First-principles data

* PbMgS₂ (lead magnesium sulfide) (R3m): PBE0@PBE calculated E_g 2.49 eV
* Sn₂CO₆ (C2): AM05 calculated E_g 1.25 eV